Simulation summary

Ta₅Ga₂Ge (tantalum gallium germanide) in I4/mcm by r2SCAN => size of the Ge NMR quadrupolar coupling CQ 18.6 MHz, Ge NQR frequency ν_NQR (highest line) 3.10 MHz
Sc2Pt9In in P4/mmm by r2SCAN => size of the In NMR quadrupolar coupling CQ 29.4 MHz, In NQR frequency ν_NQR (highest line) 4.89 MHz
Ba-Zn-Ga compound Ba₂ZnGa₂ in Immm by r2SCAN => size of the Zn NMR quadrupolar coupling CQ 22.0 MHz, Zn NQR frequency ν_NQR (highest line) 5.82 MHz, principal component of the electric field gradient at the gallium site 4.74 ×10²¹ V/m², η of the EFG at Ga 0.25, size of the Ga NMR quadrupolar coupling CQ 19.6 MHz, Ga NQR frequency ν_NQR (highest line) 9.89 MHz
Cr₄GaAlC₂ (chromium gallium aluminum carbide) in P6̄m2 by r2SCAN => size of the Al NMR quadrupolar coupling CQ 12.0 MHz, Al NQR frequency ν_NQR (highest line) 3.59 MHz, principal component of the electric field gradient at the carbon site 0.54 ×10²¹ V/m², η of the EFG at C 0.51